First-principles data

crystal, space group, system, method, cell volume per atom [Å³ per atom]
chalcopyrite ZnSiP2, I-42d, -0.8% uniaxial strain along [100], HSE, 19.0
TaNb3W2Zn2, I4mm, -, HSE, 16.5
zincblende BeTe, -, under uniaxial strain of +1.5% in the [001] direction, TM, 22.1
Bi2O2Te, I4/mmm, -, LDA, 19.4
Ge4Te7Se, P3m1, -, MACE-MPA-0 (machine-learned potential), 27.3
CuAuCo2, "P4/mmm, tetragonal", -, PET-OMat-S (machine-learned potential), 13.0
LaAgGa6, P4/mmm, -, HSE03, 20.1
MoB3, "R-3m, rhombohedral", +1.6% isotropic strain within the (0001) plane, HSE12s, 9.1